HfSiGe2O8 (space group Cmmm) by r²SCAN0 → calculated energy gap 5.50 eV
WTa2Pt (space group P4/mmm), using the WMo2Pt cell parameters by AM05 → calculated energy gap 0.00 eV
Ba2WMoO8 (space group I-4) by DFT (r2SCAN) → calculated energy gap 4.62 eV
Fe4Al3 (space group I4/mmm), +3% uniaxial deformation along [001] by hybrid DFT (HSE06) → calculated energy gap 0.00 eV
TiNbCN (space group R-3m) by hybrid DFT (HSE06) → calculated energy gap 0.00 eV
ordered FeAl1.5Ga0.5 (space group C2), (001) plane strained biaxially by +1%, remaining dimensions unchanged by DFT (PBEsol) → calculated energy gap 0.18 eV
MoPt2Ag (space group P4/mmm) by LDA+SOC → calculated energy gap 0.00 eV
Ga2Al2N3P (space group Cmm2), (001) plane strained biaxially by +1.5%, remaining dimensions unchanged by DFT (PBEsol) → calculated energy gap 0.23 eV
SrFe2SiP (space group I4mm), using the CaFe2SiP cell parameters by hybrid DFT (HSE06) → calculated energy gap 0.00 eV
Hf2CO (space group P4/nmm), using the Hf2CN cell parameters by hybrid DFT (HSE06) → calculated energy gap 0.00 eV
Si2N2O (space group Cmc21), +1.6% biaxial strain in the (100) plane, other dimensions held by GW (G0W0@PBEsol) → calculated energy gap 6.87 eV
chlorine azide (N3Cl) (space group Cmc2_1) by TASK → calculated energy gap 3.11 eV
Ag3Hg2In3Te8 (space group P-4) by PBE0 → calculated energy gap 1.28 eV
NbV2 (space group Fd-3m) by DFT-LDA → calculated energy gap 0.00 eV
ordered W0.5Mo0.5N (space group P3m1) by MS-PBEl → calculated energy gap 0.00 eV
GaAl2P3 (space group Imm2), pressure: 4 GPa by PBE0 → calculated energy gap 2.85 eV